First-principles data

crystal & space group & functional & result \\
\hline
Zn$_{4}$LaCd & P4/mmm, tetragonal & DFT (PBEsol) & density of states within about 0.2 eV of the Fermi level 0.412 states/eV per atom; elastic constant C11 56.28 GPa; elastic constant C12 66.09 GPa; elastic constant C13 56.64 GPa; elastic constant C33 122.1 GPa; elastic constant C44 42.71 GPa \\
Bi$_{3}$PS$_{2}$ & Immm, orthorhombic & DFT-LDA & density of states within about 0.2 eV of the Fermi level 0.474 states/eV per atom \\